Formula	Space group	System	Theory	Remark	Defect formation enthalpy ΔH_f [eV]
ordered Ge1.5Si3.5C	P3m1	neutral O interstitial, 36-atom simulation cell, with respect to the elemental phases	PBEsol	doubtful: the cells may differ in a second way, such as a distortion that only some of them made, so their differences needn't come from the stated change	-3.20
Ge5Si7	Pm	neutral Si vacancy defect (site 3 of 7), 24-atom cell, Si-rich growth conditions	r2SCAN	-	2.98
Ca2MgGa3Al4	P-4m2	neutral Mg-on-Ca antisite, 30-atom cell, from the pure elements	HSE06	doubtful: it includes the strain energy of another functional's geometry	1.76
BaAg2BSe4	I-42m	neutral B vacancy defect, 32-atom simulation cell, with respect to the elemental phases	HSE06	doubtful: it includes the strain energy of another functional's geometry	3.09
ScZrSi	P4/nmm	neutral Sc-on-Zr antisite, 24-atom simulation cell, with respect to the elemental phases	PBEsol	-	0.07
Sr7Pd2Ag2	Imm2	neutral Sr vacancy defect (next to 3 Ag and 2 Pd), 33-atom simulation cell, with respect to the elemental phases	PBEsol	doubtful: a label or description may not fit the structure that was computed	1.28
Ru2CoPtAl4	Cmmm	neutral Al-on-Ru antisite, 32-atom cell, from the pure elements	PBEsol	-	1.23
In2AlPAs2	P3m1	neutral In-on-As antisite (site 2 of 4), 48-atom cell, from the pure elements	r2SCAN	doubtful	2.93
CaAu7	Fm-3m	neutral Ca-on-Au antisite (next to 12 Au), 32-atom cell, Ca-rich growth conditions	MACE-MPA-0 (machine-learned potential)	-	-2.50
MnFePdNi	Cm	neutral Pd vacancy defect, 32-atom simulation cell, with respect to the elemental phases	PBEsol	-	1.24
Hf5Pt3	P63/mcm	neutral Hf vacancy (8-fold site), 32-atom cell, Pt-rich	PBEsol	-	-0.24
Ba4Bi2S	C2/m	neutral S interstitial, 28-atom cell, from the pure elements	revTPSS	doubtful: it includes the strain energy of another functional's geometry	-1.97
Nb2WVS8	Pmm2	neutral Nb vacancy (site 2 of 2), 24-atom cell, from the pure elements	r2SCAN+D3(BJ)	doubtful: the cells may be in different spin or electronic states, so their differences needn't come from the stated change	5.17
Zr8Ga4CN3	P-3m1	neutral Zr vacancy (site 3 of 4), 48-atom cell, from the pure elements	r2SCAN+SOC	-	3.55
NaAgC2	P4/mmm	neutral Ag self-interstitial, 32-atom simulation cell, with respect to the elemental phases	PBEsol	-	1.08
ordered In0.375Ga0.625Se0.75S0.25	P3m1	neutral Ga vacancy defect (site 5 of 5), 48-atom simulation cell, with respect to the elemental phases	r2SCAN+D3(BJ)	-	3.07